Simulation summary

the Σ83 (119)[1-10] symmetric tilt grain boundary in diamond-cubic Si was studied in HSE06 (remark: from thin grains and few k-points, so it can be tenths of an eV off; a lower structure may exist; may depend on the cell's size), where its theoretical band gap equals 1.44 eV, its highest occupied level relative to the bulk valence band maximum equals -0.12 eV and its lowest empty level relative to the bulk conduction band minimum equals 0.18 eV.

GaN (P63mc) (wurtzite structure, in hydrostatic tension) was studied in HSE06 on r2SCAN geometries (remark: on a coarse k-mesh that may miss the band edges), where its band gap (at r2SCAN's highest stress) equals 0.49 eV.